Formula; Space group; System; Method; Remark; Result
TiAu2; I4/mmm, tetragonal; (001)-oriented surface, d_slab = 4.2 Å; PBEsol; -; surface energy 1.71 J/m2
Cs6YSc2As3Se3; P-62m, hexagonal; -; PET-OMAD-S (machine-learned potential); doubtful: the cell and its end members may not have kept one structure; ΔH_mix relative to Cs2YAsSe (P-6m2) and Cs2ScAsSe (P-6m2) -1.147 meV/atom
Zr2NbC2N; P-3m1, trigonal; (10-10)-oriented surface, d_slab = 5.6 Å; PBEsol; -; density of electronic states g(E) within roughly 0.2 eV on either side of the Fermi level 0.601 states/eV per atom
TiTaCAl; R3m, rhombohedral; (11-20)-oriented surface, d_slab = 6.1 Å; PET-MAD-S 1.6 (machine-learned potential); -; surface energy 2.81 J/m2
CdHgZn2Se3S; Pm; -; MACE-MPA-0+D3(BJ) (machine-learned potential); -; compression modulus 55 GPa
SnGeSi2O8; C2; -; MACE-MPA-0 (machine-learned potential); -; cell volume per atom 16.8 Å^3/atom
HfSeS; Cm, monoclinic; -; HSE06; doubtful: it includes the strain energy of another functional's geometry; ΔH_mix relative to HfSe2 (P-3m1) and HfS2 (P-3m1) 0.534 meV/atom
Sn3Ge3Si2; Fmm2, orthorhombic; -; r2SCAN; -; enthalpy of formation 0.08 eV atom⁻¹
PtPb4; P4/nbm, tetragonal; -; r2SCAN; -; density of electronic states g(E) within roughly 0.2 eV on either side of the Fermi level 0.517 states/eV per atom
Hg2Zn3S2Se3; Cm, monoclinic; -; PBEsol; -; "length of lattice vector a 6.991 angstrom; b lattice parameter 4.036 angstrom; unit cell dimension c 16.88 angstrom"
cristobalite-like GeSe2; I-42d, tetragonal; (110)-oriented surface, d_slab = 12.2 Å; HSE06@PBE; -; ionization potential (IP) 6.69 eV
B1 InN; -; B dopant on a N site (BN), substitution level 1/16; LDA; doubtful: the average over energy may be far from the value at the Fermi level itself, and can even change the other way; density of electronic states g(E) within roughly 0.4 eV on either side of the Fermi level 0.245 states/eV per atom
IrO2; Pa-3, cubic; (110)-oriented surface, d_slab = 6.9 Å; PBE; doubtful: it includes the strain energy of another functional's geometry; surface energy 2.01 J/m2
SrC2N2S2; C2/c, monoclinic; -; PBEsol; -; "average high-frequency dielectric constant 3.580; polarization-averaged long-wavelength refractive index 1.892"
2H-CuInO2; -; (11-20)-oriented surface, d_slab = 5.0 Å; PBE; -; CBM depth below vacuum 4.39 eV
Al2PAs; R-3m, rhombohedral; (11-20)-oriented surface, d_slab = 5.5 Å; PBE; -; "mean nearest-neighbor separation 2.537 angstrom; distance between the top and bottom atomic planes of the slab 3.771 angstrom; shortest nearest-neighbor distance 2.482 angstrom"
MgZnAl4O8; F-43m; -; r2SCAN; doubtful: it includes the strain energy of another functional's geometry; enthalpy of formation -3.13 eV atom⁻¹
scheelite-type BaWO4; -; (001)-oriented surface, d_slab = 12.9 Å; optB88-vdW; doubtful: it includes the strain energy of another functional's geometry; surface energy 0.64 J/m2
WMoN2; P3m1, trigonal; (11-20)-oriented surface, d_slab = 8.7 Å; PBE; -; density of electronic states g(E) within roughly 0.2 eV on either side of the Fermi level 0.550 states/eV per atom
In4B2P3As3; Cm; -; LDA; -; cell volume per atom 20.7 Å^3/atom
IrSn4; Ccce; (110) surface, 5.6 Å film; PBE; -; WF 4.26 eV
Pt4Pd; C2/m, monoclinic; (100)-oriented surface, d_slab = 8.0 Å; PW91; -; density of electronic states g(E) within roughly 0.2 eV on either side of the Fermi level 1.746 states/eV per atom
CuMnSb; I-4m2, tetragonal; Ge dopant on a Sb site (GeSb), substitution level 1/8; PBEsol; -; "length of lattice vector a 4.233 angstrom; unit cell dimension c 5.849 angstrom; mean distance between the dopant and its 4 nearest neighbours 2.499 angstrom; volume change per atom -1.978 %"
Cu3In2AlO6; C2/m, monoclinic; (100)-oriented surface, d_slab = 7.0 Å; PBEsol; -; "mean nearest-neighbor separation 1.846 angstrom; distance between the top and bottom atomic planes of the slab 6.396 angstrom; shortest nearest-neighbor distance 1.786 angstrom"